Simulation summary

Compound; Space group; Functional; Softest optical mode frequency at q = 0 (negative if unstable) [cm^-1]
MgO4; #10; r2SCAN+D3(BJ); 28.68